Simulation summary

Calculations on YAu2InSe5 [P-1, No. 2] with r2SCAN+rVV10 yield a mean atomic volume of 27.6 Å3/atom.
With r2SCAN meta-GGA, we obtain for Ag3Fe3Sc2O3F12 [R32] a formation energy per atom of -2.54 eV per atom.
Calculations on Ti3CO3 [C2/m, No. 12] with r2SCAN+rVV10 yield a mean atomic volume of 10.5 Å3/atom.
Calculations on CoPd2In3 [P-3m1, No. 164] with DFT (PBEsol) yield a formation energy per atom of -0.28 eV per atom.